Computed values

Formula, Space group, Functional, Result
hexagonal WMoSe3S, "P-6m2, no. 187", r²SCAN+rVV10 and r²SCAN, C11 207 GPa; C12 47.8 GPa; C13 10.9 GPa; C33 48.2 GPa; C44 15.8 GPa
monoclinic yttrium oxide nitrate hydroxide, "P21, no. 4", DFT (r2SCAN), C46 2.1 GPa
BaMn2O(PO4)2, C2, r²SCAN+U and HSE06, C44 28.4 GPa; C55 40.1 GPa; C66 46.5 GPa; C15 -12.1 GPa; C25 5.1 GPa; C35 -10.1 GPa
sodalite-type Li4Al3Si3O12Cl, -, DFT (r2SCAN), C11 92.8 GPa; C12 41.6 GPa; C44 46.1 GPa
tetragonal Ba4BiPO, "I4mm, no. 107", r²SCAN+rVV10 and r²SCAN, C11 64.1 GPa; C12 29.9 GPa; C13 22.6 GPa; C33 66.6 GPa; C44 16.8 GPa; C66 24.2 GPa
Zn2SnSiP4, I-4, DFT (r2SCAN), C11 128 GPa; C12 57.4 GPa; C13 61.0 GPa; C33 128 GPa; C44 65.1 GPa; C66 63.3 GPa
monoclinic ZnSnAsP, "Cc, no. 9", DFT (r2SCAN), C11 128 GPa; C12 25.1 GPa; C13 50.2 GPa; C22 128 GPa; C23 50.3 GPa; C33 105 GPa
CuAu-ordered InGaP2, -, DFT (r2SCAN), C11 142 GPa; C12 29.3 GPa; C13 57.3 GPa; C33 119 GPa; C44 55.8 GPa; C66 29.2 GPa
rhombohedral CsCa(NO2)3, "R3, no. 146", DFT (r2SCAN), C15 0.4 GPa
trigonal magnesium bismuth antimonide (Mg3BiSb), "P3m1, no. 156", r²SCAN+rVV10 and r²SCAN, C11 77.8 GPa; C12 38.8 GPa; C13 21.7 GPa; C33 84.3 GPa; C44 16.4 GPa; C14 -6.4 GPa
tetragonal K5Pr4Si4O16F, "I-4, no. 82", DFT (r2SCAN), C16 -12.0 GPa
monoclinic thallium copper tantalum sulfide (Tl3Cu3Ta2S8), "C2, no. 5", r²SCAN+rVV10 and r²SCAN, C46 -0.9 GPa
orthorhombic lanthanum bismuth aluminum oxide (LaBiAl2O6), "Imm2, no. 44", DFT (r2SCAN), C11 353 GPa; C12 115 GPa; C13 44.3 GPa; C22 308 GPa; C23 116 GPa; C33 298 GPa
rhombohedral zinc monoxide, "R3m, no. 160", DFT (r2SCAN), C11 211 GPa; C12 130 GPa; C13 111 GPa; C33 228 GPa; C44 36.7 GPa; C14 7.8 GPa
Ag2Al2Se3S, C2, DFT (r2SCAN), C46 -2.1 GPa
monoclinic digallium pentatelluride, "Cc, no. 9", r²SCAN+rVV10 and r²SCAN, C44 11.3 GPa; C55 7.1 GPa; C66 17.9 GPa; C15 0.1 GPa; C25 0.1 GPa; C35 0.2 GPa